First-principles data

formula; symmetry; method; result
K₂AgPu₃O₁₂; R-3m; r2SCAN+U; "V_zz at the K nucleus 0.31 ×10²¹ V/m²; electric field gradient asymmetry η at the potassium nucleus 0.00; size of the K NMR quadrupolar coupling C_Q 0.458 MHz; highest NQR transition frequency for K 0.229 MHz; V_zz at the Ag nucleus 0.188 ×10²¹ V/m²; electric field gradient asymmetry η at the silver nucleus 0.04"
MgPd₃B; Cm; r2SCAN meta-GGA; "V_zz at the B nucleus 0.54 ×10²¹ V/m²; electric field gradient asymmetry η at the boron nucleus 0.08; size of the B NMR quadrupolar coupling C_Q 0.530 MHz; highest NQR transition frequency for B 0.265 MHz"
SrAg₂F₈; I422; r2SCAN meta-GGA; "V_zz at the F nucleus 21.0 ×10²¹ V/m²; electric field gradient asymmetry η at the fluorine nucleus 0.05"
antiperovskite Mg₃AsN; -; r2SCAN meta-GGA; "V_zz at the Mg nucleus -4.67 ×10²¹ V/m²; electric field gradient asymmetry η at the magnesium nucleus 0.00; size of the Mg NMR quadrupolar coupling C_Q 22.5 MHz; highest NQR transition frequency for Mg 6.74 MHz; V_zz at the As nucleus 0.00 ×10²¹ V/m²; V_zz at the N nucleus 0.00 ×10²¹ V/m²"
Y6PdP2Se3; C2/m; r2SCAN meta-GGA; "V_zz at the P nucleus 0.41 ×10²¹ V/m²; electric field gradient asymmetry η at the phosphorus nucleus 0.49"
Ti₂Co₃Zn₂; R-3m; r2SCAN meta-GGA; "V_zz at the Ti nucleus 4.39 ×10²¹ V/m²; electric field gradient asymmetry η at the titanium nucleus 0.00; size of the Ti NMR quadrupolar coupling C_Q 26.2 MHz; highest NQR transition frequency for Ti 5.62 MHz; V_zz at the Zn nucleus -3.15 ×10²¹ V/m²; electric field gradient asymmetry η at the zinc nucleus 0.00"
SrPd₆Cu₆; Immm; r2SCAN meta-GGA; "V_zz at the Sr nucleus -0.55 ×10²¹ V/m²; electric field gradient asymmetry η at the strontium nucleus 0.47; size of the Sr NMR quadrupolar coupling C_Q 4.08 MHz; highest NQR transition frequency for Sr 0.668 MHz"
Y₄Ni₃FeO₁₂; P-1; r2SCAN+U; "V_zz at the Fe nucleus 2.70 ×10²¹ V/m²; electric field gradient asymmetry η at the iron nucleus 0.55"
GeCl₂; C2/c; r2SCAN+rVV10; "V_zz at the Ge nucleus 10.6 ×10²¹ V/m²; electric field gradient asymmetry η at the germanium nucleus 0.99; size of the Ge NMR quadrupolar coupling C_Q 50.1 MHz; highest NQR transition frequency for Ge 7.65 MHz; V_zz at the Cl nucleus 12.9 ×10²¹ V/m²; electric field gradient asymmetry η at the chlorine nucleus 0.87"
PbInBr₂Cl; Cmcm; r2SCAN+rVV10; "V_zz at the Pb nucleus 8.70 ×10²¹ V/m²; electric field gradient asymmetry η at the lead nucleus 0.38; V_zz at the In nucleus 0.63 ×10²¹ V/m²; electric field gradient asymmetry η at the indium nucleus 0.60; size of the In NMR quadrupolar coupling C_Q 11.8 MHz; highest NQR transition frequency for In 1.91 MHz"
AcGeRuO₆; P-31c; r2SCAN meta-GGA; "V_zz at the Ru nucleus 2.55 ×10²¹ V/m²; electric field gradient asymmetry η at the ruthenium nucleus 0.14; size of the Ru NMR quadrupolar coupling C_Q 28.4 MHz; highest NQR transition frequency for Ru 8.49 MHz; V_zz at the O nucleus 5.63 ×10²¹ V/m²; electric field gradient asymmetry η at the oxygen nucleus 0.91"
YAg₃Cl₆; R-3; r2SCAN+rVV10; "V_zz at the Y nucleus -0.76 ×10²¹ V/m²; electric field gradient asymmetry η at the yttrium nucleus 0.00; V_zz at the Cl nucleus 3.84 ×10²¹ V/m²; electric field gradient asymmetry η at the chlorine nucleus 0.95; size of the Cl NMR quadrupolar coupling C_Q 7.58 MHz; highest NQR transition frequency for Cl 4.32 MHz"